At the PBE+D3(BJ) level, a 2D sheet of ordered Sb₂Se₁.₅Te₁.₅ (No. 12) (2-layer slab) shows a calculated smallest valence-to-conduction band gap at the same k-point of 0.347 eV. According to GGA-PBE, the (100) surface of VCoCu (I4mm) (6.0 Å film) has a surface energy per unit area of 2.5 J/m2. At the LDA level, CoNiCdGe (No. 99) (remark: doubtful: it includes the strain energy of another functional's geometry) shows a formation energy of 0.0 eV atom⁻¹. According to GGA-PBE, a neutral Ir vacancy (V_Ir) in IrMoO₅ (No. 38) (28-atom supercell, referenced to the pure elements) (remark: doubtful: it includes the strain energy of another functional's geometry) has an E_form of 1.5 eV. According to WC, the (111) L12 Ni₃Fe surface (4.1 Å thick film) has a density of states N(E) averaged over approximately E_F ± 0.2 eV of 1.214 states/eV per atom, a spin polarization near the Fermi level of -66.67 % and a maximum local spin moment of 2.897 μB. At the Stillinger-Weber (force field) level, HgZnSeS (No. 156) shows a bulk modulus K of 68 GPa. At the GGA-PBE level, the (001) surface of rock-salt SnP (Fm-3m) (11.2 Å film) shows an average nearest-neighbour interatomic distance of 2.712 Å, a film thickness t from the outermost nuclear positions of 8.674 Å and a minimum distance between any two atoms of 2.670 Å. At the GGA-PBE level, a Ta substitutional on Mo (Ta_Mo) (next to 8 Mo, 5 Nb and 1 Ti) in TiNb₂Mo₅ (No. 8) (-2.4% biaxial strain in the (001) plane (indexed on the ordered cell), 20% Ta doping) shows a density of states N(E) averaged over approximately E_F ± 0.4 eV of 0.797 states/eV per atom.